Calculated properties

Crystal; System; Method; Remark; Energy of the transition state relative to the gas-phase reactant [eV]
MoCl₅* → MoCl₄* + Cl* on Mo(110) precovered with 5.3 Cl/nm²; A = 1.12 nm²; optB88-vdW//rev-vdW-DF2; "the same calculation in rev-vdW-DF2 missed its lab check on clean surfaces' barriers; the layer rearranges into a higher form than its reference, and a lower one may exist; the barrier may be too low, as DFT didn't follow the whole path"; -4.17
reaction Ru(chd)(CO)3* → Ru(CO)3* + chd* on Ru(0001) precovered with 5.0 O per nm²; 1.59 nm² cell, chd: 1,3-cyclohexadiene; RPBE//rev-vdW-DF2; "the path may rise further; any barrier to entering the layer is left out; only an estimate, as no saddle converged"; 2.03